Simulation summary

With GGA-PBEsol, we obtain for the band of the O-C stretch of CH3 bonded to O (mixed with the Si-O stretch of O bonded to C and Si; the higher in wavenumber of 2 such; one mode per cell) at the reacting site after the step O-H* + SiPh(OMe)3 → O-SiPh(OMe)2* + MeOH on amorphous SiO2 with 4.1 OH per nm² (1.5 nm² cell) (remark: not checked against measurements; one small patch, and a learned potential made the glass; the product may have lower forms; rough, from few k-points) an infrared intensity (per cell, summed over both in-plane directions) of 180 km/mol. Calculations on Mo(CO)6 on a-HfO2 with 6.7 F per nm² (associative (non-dissociative) adsorption at 0.84 nm⁻²) with RPA@PBEsol//r2SCAN+rVV10 (remark: not checked against measurements; one small patch, and a learned potential made the glass; the surface is metastable, as it has a lower form) yield an adsorption energy (negative if bound) of -0.83 eV.